Simulation summary

DFT-HSE06 predicts that F on O's site next to a vacancy of O in monoclinic HfO2 (P21/c) (on the O site with 4 Hf neighbours at a mean 2.20 Å and the O site with 3 Hf neighbours at a mean 2.08 Å, net spin 1 μB at charge +2 and 0 μB at charge +1, in a metastable form at charge +2) (remark: the pair isn't bound at some charges; such barriers missed their lab check, and real ones can be far lower) has a classical capture barrier from the configuration-coordinate curves (electron capture at charge +2) of 0.46 eV and a Marcus capture barrier (electron capture at charge +2) of 0.43 eV.